Simulation summary

compound & symmetry & theory & mixing enthalpy with respect to F$\bar{4}$3m TiPtGe and F$\bar{4}$3m TiNiGe [meV atom⁻¹] \\
\hline
PtNi$_{3}$Ti$_{4}$Ge$_{4}$ & P$\bar{4}$3m & r2SCAN+rVV10 & 19.08 \\